With r2SCAN+rVV10, we obtain for CuInSiS4 (space group I-4) a r2SCAN phonon thermal conductivity in the a direction at 300 K from Boltzmann transport theory of 6.89 W m⁻¹ K⁻¹, a κ_lat,b (300 K, BTE, r2SCAN) of 6.89 W m⁻¹ K⁻¹, a c-axis phonon thermal conductivity κph at T = 300 K (Boltzmann transport equation, r²SCAN meta-GGA) of 9.78 W m⁻¹ K⁻¹, a κ-weighted median phonon MFP (r2SCAN, BTE, 300 K) of 150.9 nm, a κL (avg., isotopically pure, 300 K, r2SCAN-BTE) of 7.90 W m⁻¹ K⁻¹ and a relative weight of four-phonon processes in the scattering of heat-conducting phonons at 300 K (r2SCAN Boltzmann transport) of 15.5 %.

Calculations on tetragonal LiCuIn₂Se₄ (space group I4̄, tetragonal) with r²SCAN yield a r2SCAN phonon thermal conductivity in the a direction at 300 K from Boltzmann transport theory of 5.68 W m⁻¹ K⁻¹, a κ_lat,b (300 K, BTE, r2SCAN) of 5.68 W m⁻¹ K⁻¹, a c-axis phonon thermal conductivity κph at T = 300 K (Boltzmann transport equation, r²SCAN meta-GGA) of 6.28 W m⁻¹ K⁻¹, a κ-weighted median phonon MFP (r2SCAN, BTE, 300 K) of 107.2 nm, a κL (avg., isotopically pure, 300 K, r2SCAN-BTE) of 5.95 W m⁻¹ K⁻¹ and a relative weight of four-phonon processes in the scattering of heat-conducting phonons at 300 K (r2SCAN Boltzmann transport) of 20.1 %.